θ-aluminium oxide, Mg$_{Al}$-Mg$_{Al}$ associate, charge-state-specific ground-state geometry by r²SCAN (remark: the supercell may bias an open shell's anisotropy; not checked against measurements) => lowest of the three principal elastic dipole components, charge +1, Fermi level pinned to the VBM (positive = lattice dilation) 10.3 eV, P$_2$ (principal elastic dipole components ordered P$_1$ ≤ P$_2$ ≤ P$_3$, positive = expansive), q = +1, E$_F$ = E$_{VBM}$ 15.1 eV, highest principal component of the elastic dipole tensor, P$_{max}$ (charge state +1, Fermi level at the valence band maximum, positive for expansion of the host) 17.0 eV
gallium mononitride, Vac$_{Ga}$-Fe$_{Ga}$ associate, charge-state-specific ground-state geometry by HSE06 (remark: the spin is unsure; not checked against measurements) => lowest of the three principal elastic dipole components, charge +1, Fermi level pinned to the VBM (positive = lattice dilation) 6.8 eV, P$_2$ (principal elastic dipole components ordered P$_1$ ≤ P$_2$ ≤ P$_3$, positive = expansive), q = +1, E$_F$ = E$_{VBM}$ 9.0 eV, highest principal component of the elastic dipole tensor, P$_{max}$ (charge state +1, Fermi level at the valence band maximum, positive for expansion of the host) 10.1 eV
disilicon dinitride oxide in Cmc2$_1$, no. 36, O$_{N}$-B$_{Si}$ associate, charge-state-specific ground-state geometry by r²SCAN (remark: not checked against measurements) => algebraically smallest eigenvalue of P$_{ij}$, the elastic dipole tensor, in the 0 charge state (positive if the crystal expands) -13.5 eV, intermediate eigenvalue of the elastic dipole tensor in charge state 0 (positive for lattice expansion) -6.4 eV, largest eigenvalue of the defect force-dipole tensor at charge 0 (positive when the defect expands the lattice) 2.5 eV
hafnon (hafnium(IV) silicate), N$_{i}$, at the lowest point of the migration energy curve by PBEsol (remark: not checked against measurements) => lowest of the three principal elastic dipole components, charge +3, Fermi level pinned to the VBM (positive = lattice dilation) 2.3 eV, P$_2$ (principal elastic dipole components ordered P$_1$ ≤ P$_2$ ≤ P$_3$, positive = expansive), q = +3, E$_F$ = E$_{VBM}$ 13.0 eV, highest principal component of the elastic dipole tensor, P$_{max}$ (charge state +3, Fermi level at the valence band maximum, positive for expansion of the host) 18.7 eV
cubic diamond (carbon), Sn$_{C}$-Al$_{C}$ associate, charge-state-specific ground-state geometry by HSE06 => algebraically smallest eigenvalue of P$_{ij}$, the elastic dipole tensor, in the 0 charge state (positive if the crystal expands) 54.3 eV, intermediate eigenvalue of the elastic dipole tensor in charge state 0 (positive for lattice expansion) 76.0 eV, largest eigenvalue of the defect force-dipole tensor at charge 0 (positive when the defect expands the lattice) 78.4 eV
zinc-blende GaSb in F-43m, Cu on Ga's site, in its lowest form at each charge by HSE06 (remark: not checked against measurements) => lowest of the three principal elastic dipole components, charge -1, Fermi level pinned to the VBM (positive = lattice dilation) -7.1 eV, P$_2$ (principal elastic dipole components ordered P$_1$ ≤ P$_2$ ≤ P$_3$, positive = expansive), q = -1, E$_F$ = E$_{VBM}$ -0.5 eV, highest principal component of the elastic dipole tensor, P$_{max}$ (charge state -1, Fermi level at the valence band maximum, positive for expansion of the host) -0.5 eV
indium monophosphide, P$_{In}$-C$_{P}$ associate, charge-state-specific ground-state geometry by HSE06 => lowest of the three principal elastic dipole components, charge -1, Fermi level pinned to the VBM (positive = lattice dilation) -12.5 eV, P$_2$ (principal elastic dipole components ordered P$_1$ ≤ P$_2$ ≤ P$_3$, positive = expansive), q = -1, E$_F$ = E$_{VBM}$ -11.6 eV, highest principal component of the elastic dipole tensor, P$_{max}$ (charge state -1, Fermi level at the valence band maximum, positive for expansion of the host) -11.6 eV
gallium monophosphide, Vac$_{Ga}$-Si$_{Ga}$ associate, charge-state-specific ground-state geometry by r²SCAN (remark: not checked against measurements) => lowest of the three principal elastic dipole components, charge -1, Fermi level pinned to the VBM (positive = lattice dilation) -13.1 eV, P$_2$ (principal elastic dipole components ordered P$_1$ ≤ P$_2$ ≤ P$_3$, positive = expansive), q = -1, E$_F$ = E$_{VBM}$ -6.8 eV, highest principal component of the elastic dipole tensor, P$_{max}$ (charge state -1, Fermi level at the valence band maximum, positive for expansion of the host) -5.4 eV
monoclinic zirconium oxide, H$_{i}$-La$_{Zr}$ associate, charge-state-specific ground-state geometry by HSE06 (remark: not checked against measurements) => algebraically smallest eigenvalue of P$_{ij}$, the elastic dipole tensor, in the 0 charge state (positive if the crystal expands) 18.7 eV, intermediate eigenvalue of the elastic dipole tensor in charge state 0 (positive for lattice expansion) 22.2 eV, largest eigenvalue of the defect force-dipole tensor at charge 0 (positive when the defect expands the lattice) 24.4 eV
monoclinic hafnium dioxide, Sc$_{Hf}$-Nb$_{Hf}$ associate, charge-state-specific ground-state geometry by DD-r2SCAN (remark: not checked against measurements) => algebraically smallest eigenvalue of P$_{ij}$, the elastic dipole tensor, in the 0 charge state (positive if the crystal expands) -7.0 eV, intermediate eigenvalue of the elastic dipole tensor in charge state 0 (positive for lattice expansion) -4.4 eV, largest eigenvalue of the defect force-dipole tensor at charge 0 (positive when the defect expands the lattice) -3.5 eV
elemental silicon, C$_{i}$-Sb$_{Si}$ associate, charge-state-specific ground-state geometry by DD-r2SCAN => algebraically smallest eigenvalue of P$_{ij}$, the elastic dipole tensor, in the 0 charge state (positive if the crystal expands) 2.5 eV, intermediate eigenvalue of the elastic dipole tensor in charge state 0 (positive for lattice expansion) 9.8 eV, largest eigenvalue of the defect force-dipole tensor at charge 0 (positive when the defect expands the lattice) 22.5 eV
aluminium nitride, Ti$_{Al}$-Sc$_{Al}$ associate, charge-state-specific ground-state geometry by DD-r2SCAN (remark: not checked against measurements) => algebraically smallest eigenvalue of P$_{ij}$, the elastic dipole tensor, in the 0 charge state (positive if the crystal expands) 8.6 eV, intermediate eigenvalue of the elastic dipole tensor in charge state 0 (positive for lattice expansion) 19.5 eV, largest eigenvalue of the defect force-dipole tensor at charge 0 (positive when the defect expands the lattice) 21.4 eV
4H-carborundum, vanadium dopant on a Si site, charge-state-specific ground-state geometry by DD-r2SCAN (remark: not checked against measurements) => lowest of the three principal elastic dipole components, charge -1, Fermi level pinned to the VBM (positive = lattice dilation) 9.0 eV, P$_2$ (principal elastic dipole components ordered P$_1$ ≤ P$_2$ ≤ P$_3$, positive = expansive), q = -1, E$_F$ = E$_{VBM}$ 9.0 eV, highest principal component of the elastic dipole tensor, P$_{max}$ (charge state -1, Fermi level at the valence band maximum, positive for expansion of the host) 9.8 eV
zinc monoselenide, As$_{Se}$, charge-state-specific ground-state geometry by DD-r2SCAN (remark: the spin is unsure; not checked against measurements) => lowest of the three principal elastic dipole components, charge +1, Fermi level pinned to the VBM (positive = lattice dilation) 2.3 eV, P$_2$ (principal elastic dipole components ordered P$_1$ ≤ P$_2$ ≤ P$_3$, positive = expansive), q = +1, E$_F$ = E$_{VBM}$ 9.3 eV, highest principal component of the elastic dipole tensor, P$_{max}$ (charge state +1, Fermi level at the valence band maximum, positive for expansion of the host) 11.4 eV
cubic Sc2O3 in Ia-3, Al on Sc's site next to a vacancy of O, in its lowest form at each charge by r²SCAN (remark: not checked against measurements) => lowest of the three principal elastic dipole components, charge +2, Fermi level pinned to the VBM (positive = lattice dilation) -10.4 eV, P$_2$ (principal elastic dipole components ordered P$_1$ ≤ P$_2$ ≤ P$_3$, positive = expansive), q = +2, E$_F$ = E$_{VBM}$ -6.2 eV, highest principal component of the elastic dipole tensor, P$_{max}$ (charge state +2, Fermi level at the valence band maximum, positive for expansion of the host) -0.3 eV
Cu2O in Pn-3m, Zn on Cu's site next to interstitial H, in its lowest form at each charge by r²SCAN (remark: not checked against measurements) => algebraically smallest eigenvalue of P$_{ij}$, the elastic dipole tensor, in the 0 charge state (positive if the crystal expands) 1.5 eV, intermediate eigenvalue of the elastic dipole tensor in charge state 0 (positive for lattice expansion) 2.3 eV, largest eigenvalue of the defect force-dipole tensor at charge 0 (positive when the defect expands the lattice) 4.3 eV
zinc blende boron monoarsenide, Vac$_{B}$-Si$_{As}$ associate, charge-state-specific ground-state geometry by HSE06 (remark: not checked against measurements) => algebraically smallest eigenvalue of P$_{ij}$, the elastic dipole tensor, in the 0 charge state (positive if the crystal expands) -5.1 eV, intermediate eigenvalue of the elastic dipole tensor in charge state 0 (positive for lattice expansion) 0.0 eV, largest eigenvalue of the defect force-dipole tensor at charge 0 (positive when the defect expands the lattice) 0.0 eV
β-gallia in C2/m, no. 12, Sn$_{Ga}$-Mg$_{Ga}$ associate, charge-state-specific ground-state geometry by DD-r2SCAN (remark: not checked against measurements) => algebraically smallest eigenvalue of P$_{ij}$, the elastic dipole tensor, in the 0 charge state (positive if the crystal expands) 9.4 eV, intermediate eigenvalue of the elastic dipole tensor in charge state 0 (positive for lattice expansion) 11.0 eV, largest eigenvalue of the defect force-dipole tensor at charge 0 (positive when the defect expands the lattice) 11.8 eV
zinc blende ZnS, Ge$_{i}$, at the lowest point of the migration energy curve by HSE06 (remark: a rival form or path lies close; not checked against measurements) => algebraically smallest eigenvalue of P$_{ij}$, the elastic dipole tensor, in the 0 charge state (positive if the crystal expands) 12.9 eV, intermediate eigenvalue of the elastic dipole tensor in charge state 0 (positive for lattice expansion) 12.9 eV, largest eigenvalue of the defect force-dipole tensor at charge 0 (positive when the defect expands the lattice) 19.2 eV
gallium monoarsenide, Vac$_{Ga}$-Zn$_{Ga}$ associate, at the lowest point of the migration energy curve by HSE06 (remark: the pair may not be bound; a rival form or path lies close; the same calculation in r2SCAN missed its lab check) => lowest of the three principal elastic dipole components, charge -4, Fermi level pinned to the VBM (positive = lattice dilation) -5.4 eV, P$_2$ (principal elastic dipole components ordered P$_1$ ≤ P$_2$ ≤ P$_3$, positive = expansive), q = -4, E$_F$ = E$_{VBM}$ -4.8 eV, highest principal component of the elastic dipole tensor, P$_{max}$ (charge state -4, Fermi level at the valence band maximum, positive for expansion of the host) -4.6 eV
zircon (ZrSiO$_4$), Br$_{i}$, at the lowest point of the migration energy curve by PBEsol (remark: a rival form or path lies close; not checked against measurements) => lowest of the three principal elastic dipole components, charge +1, Fermi level pinned to the VBM (positive = lattice dilation) 8.7 eV, P$_2$ (principal elastic dipole components ordered P$_1$ ≤ P$_2$ ≤ P$_3$, positive = expansive), q = +1, E$_F$ = E$_{VBM}$ 23.2 eV, highest principal component of the elastic dipole tensor, P$_{max}$ (charge state +1, Fermi level at the valence band maximum, positive for expansion of the host) 24.5 eV